Simulation summary

According to r²SCAN+rVV10, Ra2AsBr in R-3m has a Bader volume averaged over Ra sites of 35.6 Å^3, a Bader volume averaged over As sites of 49.4 Å^3 and a Bader volume averaged over Br sites of 46.0 Å^3.

At the r²SCAN+rVV10 level, Bi4CuLa2 in P-4m2 shows a ΔEf of -0.8 eV/atom.

According to r2SCAN meta-GGA, Pd2Y5As in I4/mcm has a density of states at the Fermi level of 0.53 per eV per atom.

According to r²SCAN+rVV10, Gd3SiI3 in I4_132 has a bulk modulus B of 37 GPa.

At the r2SCAN meta-GGA level, Pt2TiMg in P4/mmm shows an abs. cross section per particle volume (small sphere in water, 400–700 nm) of 18 μm²/μm³ and an abs. cross section per particle volume (small sphere in water, 700–1350 nm) of 3.9 μm²/μm³.

According to r²SCAN+U, ScNi2Ac3O9 in P-3m1 has a saturation magnetization of 0.13 T and a spin polarisation P(EF) of 100 %.

At the r²SCAN+rVV10 level, Sn4MgAs5 in P3m1 shows a V/N of 31 Å^3/atom.

According to r2SCAN meta-GGA, Rh6Fe3Cr in P2_1/m has a V/N of 13 Å^3/atom.

According to r2SCAN meta-GGA, Sc4CuC2Bi in P-6m2 has a saturation magnetization of 0.069 T and a spin polarisation P(EF) of 4 %.

At the r²SCAN+rVV10 level, Tl4AsI7 in C2/m shows a V/N of 41 Å^3/atom.

At the r2SCAN meta-GGA level, SrRh2GaGe in P4/nmm shows a real dielectric function ε1(633 nm) of -4.6 and an imaginary part of the dielectric function at 633 nm of 15.

According to r2SCAN meta-GGA, Ba3Zn6Si4TeO20 in C2/m has an electron m* (∥ b) of 0.44 m0, an electron effective mass in a direction tilted 2 degrees from the perpendicular to the ab plane of 0.46 m0 and an electron m* at 2° relative to the a axis of 0.48 m0.